Calculated properties

Q: What does r2SCAN + SOC give for BiTe [P-3m1] (remark: The undoped crystal's own electrons and holes change the coefficient by 10 μV/K or more up to 10²⁰ per cm³ at 300 K, up to 10²⁰ at 600 K and up to 10²⁰ at 900 K, and the second set's often at heavier doping and lower temperature too. Those values, of which some even have their sign reversed, hang on the overlap, and on giving electrons and holes the same relaxation time. r2SCAN can close a real gap. HSE06 gives these bands no gap)?
A: The undoped conductivity over relaxation time (c, 300 K) is 1.3 ×10¹⁸ per Ω m s, the undoped conductivity over relaxation time (c, 600 K) is 2.2 ×10¹⁸ per Ω m s and the undoped conductivity over relaxation time (c, 900 K) is 4.1 ×10¹⁸ per Ω m s.

Q: What does r2SCAN meta-GGA give for Ta4W3Ru [Pmmm]?
A: The lowest plasmon is 15.59 eV.

Task: estimate the HSE06 hybrid DFT result for Cr on Cu's site in CuAuIn2S4 [Fmm2].
Answer: transition level above valence band (+1/0) 1.38 eV and transition level below conduction band (+1/0) 0.37 eV

Task: estimate the r2SCAN meta-GGA result for Rh₂MnGa [Fm-3m].
Answer: cohesive energy 4.92 eV/atom, states at Fermi level 0.32 per eV per atom and unenhanced Sommerfeld coefficient 3.04 mJ/(mol K²)

Q: What does HSE06 hybrid DFT give for Al on Si's site next to C on O's site in α-quartz SiO2 [P3221]?
A: The net spin moment (charge +1) is 0 μB.

Q: What does r2SCAN meta-GGA give for Au₂Zn₃ [Fdd2]?
A: The field gradient Vzz (Au) is -7.89 ×10²¹ V/m², the field gradient's asymmetry (Au) is 0.15, the quadrupole coupling size (Au) is 104 MHz and the highest NQR line (Au) is 52.4 MHz.

Task: estimate the r2SCAN meta-GGA result for Pd2AuBi [P4/mmm].
Answer: quadrupole coupling size (Au) 111 MHz and highest NQR line (Au) 55.5 MHz

Q: What does r2SCAN meta-GGA give for Ru3GaGe2 [P4/mmm]?
A: The colour CIELAB (C*) is 6.

Task: estimate the r2SCAN+rVV10 result for 197Au Mössbauer spectroscopy of RbCuAuCl₆ [P1].
Answer: quadrupole splitting (Au) 0.35 mm/s, field gradient Vzz (Au) 3.20 ×10²¹ V/m² and field gradient's asymmetry (Au) 0.47

Task: estimate the r2SCAN + SOC result for Sr₂CdUO₆ [P2₁/c].
Answer: undoped conductivity over relaxation time (900 K) 0.00020 ×10¹⁸ per Ω m s

Task: estimate the r2SCAN+rVV10 result for Sr2NpTe4 [Pbam].
Answer: field gradient Vzz (Sr) 3.02 ×10²¹ V/m² and field gradient's asymmetry (Sr) 0.78

Task: estimate the r2SCAN + SOC result for hole transport in LaPdAs [P6₃/mmc] (remark: The undoped crystal's own electrons and holes change the coefficient by 10 μV/K or more up to 10²⁰ per cm³ at 300 K, up to 10²⁰ at 600 K and up to 10²⁰ at 900 K, and the second set's often at heavier doping and lower temperature too. Those values, of which some even have their sign reversed, hang on the overlap, and on giving electrons and holes the same relaxation time. r2SCAN can close a real gap. HSE06 gives these bands no gap).
Answer: Seebeck coefficient at 300 K (doping 1e+19 per cm³) -7 μV/K

Q: What does r2SCAN+rVV10 give for Ba₆SeS₄ [Cmcm]?
A: The magnetic moment is 0.00 μB per atom.

Task: estimate the r2SCAN+rVV10 result for Rb₈I₄Br₃ [C2/m].
Answer: nearest neighbours (Rb–Br) 3.47 Å and nearest neighbours (Rb–I) 3.56 Å

Task: estimate the r2SCAN meta-GGA result for PrAu₂Si₂ [I4/mmm].
Answer: field gradient Vzz (Au) -11.9 ×10²¹ V/m², field gradient's asymmetry (Au) 0.00, quadrupole coupling size (Au) 157 MHz, highest NQR line (Au) 78.5 MHz and field gradient Vzz (Si) 0.61 ×10²¹ V/m²

Q: What does r2SCAN with HSE06 band edges give for interstitial Ti in TiGeO₄ [Cmmm] (in the growth limit that most favours this defect) (remark: further charges may be stable)?
A: The formation energy with Fermi level in mid gap is -1.67 eV.

Task: estimate the r2SCAN meta-GGA result for Sr₂Ir₃PtSi₄ [P-4m2].
Answer: field gradient Vzz (Pt) 4.65 ×10²¹ V/m² and field gradient's asymmetry (Pt) 0.00

Task: estimate the r2SCAN meta-GGA result for LaIr2In5 [Immm].
Answer: quadrupole coupling size (Ir) 151 MHz and highest NQR line (Ir) 75.5 MHz

Q: What does r2SCAN meta-GGA give for the 197Au Mössbauer spectrum of Ba2AuIn3Sn4 [P-4m2]?
A: The quadrupole splitting (Au) is -0.56 mm/s, the field gradient Vzz (Au) is -5.28 ×10²¹ V/m² and the field gradient's asymmetry (Au) is 0.00.

Task: estimate the r2SCAN meta-GGA result for La2AuGa10 [I4/mmm].
Answer: quadrupole coupling size (Au) 57.9 MHz and highest NQR line (Au) 28.9 MHz

Task: estimate the HSE06 hybrid DFT result for ZnSnP₂(101) on a CuInS₂(101) substrate, coincidence cell 2 (remark: this method missed its lab check).
Answer: valence offset (film less substrate) 0.33 eV

Q: What does r2SCAN meta-GGA give for Mg₅Au₂In₄ [Pbam]?
A: The field gradient Vzz (Au) is -10.4 ×10²¹ V/m², the field gradient's asymmetry (Au) is 0.94, the quadrupole coupling size (Au) is 137 MHz and the highest NQR line (Au) is 78.0 MHz.

Q: What does DD-RSH-CAM give for a Cr substitutional on Cu in enargite-type copper selenophosphate (site at 0 0.15 0, multiplicity 2, Wyckoff letter a)?
A: The transition level above valence band (+1/0) is 0.67 eV and the transition level below conduction band (+1/0) is 0.60 eV.

Q: What does r2SCAN meta-GGA give for strontium gallium tantalate [I4/m] (for T = 300 K)?
A: The four phonon percent of heat carrying phonons scattering is 14 and the tunnelling percent of conductivity is 18.

Task: estimate the r2SCAN meta-GGA result for Ba₄RhPt [P2₁/c].
Answer: volume 42.2 Å³ per atom

Q: What does r2SCAN with HSE06 band edges give for a W substitutional on Mn in silver(I) permanganate [P2₁/c] (reservoirs: phases into which the host would decompose)?
A: The formation energy with Fermi level at valence band top (charge +1) is 1.75 eV, the formation energy with Fermi level at valence band top (charge 0) is 1.02 eV and the formation energy with Fermi level at valence band top (charge -1) is 1.17 eV.

Task: estimate the r2SCAN meta-GGA result for the 197Au Mössbauer spectrum of CaPdAu4 [F-43m].
Answer: quadrupole splitting (Au) -2.67 mm/s, field gradient Vzz (Au) -25.1 ×10²¹ V/m² and field gradient's asymmetry (Au) 0.00

Q: What does HSE06 hybrid DFT give for an O substitutional on As in zinc monoarsenide [Pbca]?
A: The transition level above valence band (+1/-1) is 0.39 eV and the transition level below conduction band (+1/-1) is 0.52 eV.

Q: What does HSE06 + SOC give for mobile electrons in Pb₃Ti₂O₇ [I4/mmm]?
A: The Seebeck coefficient at 600 K (doping 1e+18 per cm³) is -635 μV/K, the Seebeck coefficient at 600 K (doping 1e+19 per cm³) is -436 μV/K, the Seebeck coefficient at 600 K (doping 1e+20 per cm³) is -241 μV/K and the Seebeck coefficient at 600 K (doping 1e+21 per cm³) is -90 μV/K.

Q: What does r2SCAN+U shifted to the HSE06 gap give for MgMo₂O₂(PO₄)₂ [P-1]?
A: The direct absorption at 589 nm is 12 per μm.

Q: What does HSE06 + SOC give for holes in hexagonal-diamond Ge [P63/mmc]?
A: The highest power factor over relaxation time (with a coefficient of at least 100 microvolt per K, 300 K) is 2.5 ×10¹⁰ W/(m K² s), the highest power factor over relaxation time (with a coefficient of at least 100 microvolt per K, 600 K) is 10 ×10¹⁰ W/(m K² s) and the highest power factor over relaxation time (with a coefficient of at least 100 microvolt per K, 900 K) is 22 ×10¹⁰ W/(m K² s).

Task: estimate the HSE06 + SOC result for hole transport in Ag₂HgGeO₄ [Fmm2].
Answer: Seebeck coefficient at 600 K (doping 1e+18 per cm³) 738 μV/K, Seebeck coefficient at 600 K (doping 1e+19 per cm³) 580 μV/K, Seebeck coefficient at 600 K (doping 1e+20 per cm³) 383 μV/K and Seebeck coefficient at 600 K (doping 1e+21 per cm³) 194 μV/K